Crystal, Space group, Case, Theory, Remark, Result, lab value
HfMoCo2Si2, Pmc21, +0.75% biaxial strain in the (001) plane, PET-MAD-S 1.6 (machine-learned potential), -, "strain energy E_s 1.652 meV/atom; average in-plane normal stress (+ tensile, − compressive) 2.652 GPa", -
Sn2Re2S7Se, "P3m1, no. 156", -, r2SCAN meta-GGA, doubtful: it includes the strain energy of another functional's geometry, formation energy per atom -0.17 eV/atom, -
ordered SnS1.25Se0.75, "P3m1, no. 156", under biaxial strain of +2% in the (0001) plane, DFT-LDA, -, "strain energy E_s 7.864 meV/atom; average in-plane normal stress (+ tensile, − compressive) 2.679 GPa", -
Ta2Ru3Co3, "Pmmm, no. 47", sheared by +4.5% between the [010] and [100] axes, PET-OMat-S (machine-learned potential), -, strain energy E_s 13.31 meV/atom; shear stress τ 7.045 GPa, -
TiCu, Amm2, -1% uniaxial strain along [100], DFT-LDA, -, "mean density of states in a window of roughly ±0.2 eV centred on E_F 0.955 states/eV per atom; strain energy E_s 0.581 meV/atom; uniaxial stress (+ tensile, − compressive) -1.297 GPa", -
RuNi3Si8, Cmmm, -, LAK, -, mean density of states in a window of roughly ±0.4 eV centred on E_F 0.199 states/eV per atom, -
MgCuO2, "Amm2, no. 38", -, PBEsol+U, -, mean density of states in a window of roughly ±0.4 eV centred on E_F 0.276 states/eV per atom, -
SnTiS4, P3m1, on the lattice of SnGeS4, r2SCAN+D3(BJ), -, average nearest-neighbor distance 2.492 Å; average nearest-neighbor distance at the 6-coordinate Ti site 2.449 Å, -
cubic antiperovskite Ca3GeO, Pm-3m, -, DFT (PBEsol), -, formation energy per atom -1.61 eV/atom, -
Ba2PSbO6, "Fm-3m, no. 225", -, DFT-LDA, -, formation energy per atom -2.53 eV/atom, -
HFeO2, "Pnma, no. 62", -, DFT (PBEsol), -, mean density of states in a window of roughly ±0.4 eV centred on E_F 0.536 states/eV per atom; spin polarization near E_F -87.49 %; maximum site-projected spin moment 0.922 μ_B, "HFeO2 (α (goethite), Pnma): ordered moment = 4 μB (for Fe)"
K2LiCr3F12, "R-3m, no. 166", -, r2SCAN meta-GGA, -, maximum site-projected spin moment 2.860 μ_B, -
Hf3Co3Ge2Si, P-62m, -, PET-OMat-S (machine-learned potential), without LO-TO splitting, ω_max(Γ) 331 1/cm, -
ordered Si0.5Ge2.5N4, "Pm, no. 6", under biaxial strain of +1.5% in the (010) plane, GLLB-SC, -, electron band mass 0.28 mₑ, -
Zr2Ti2Hf3Si5, "C2, no. 5", at 6 GPa, r2SCAN meta-GGA, -, d_max from Si to its first coordination shell 3.568 Å; volume change -4.287 %, -
Sc2InN3, "I4/mmm, no. 139", -, DFT (PBEsol), -, formation energy per atom -1.30 eV/atom, -